DFT results

compound & symmetry & case & theory & calculated lowest direct bandgap [eV] \\
\hline
InAl3Ga2N6 & Cm & -3% biaxial strain in the (001) plane & HSE06 & 3.892 \\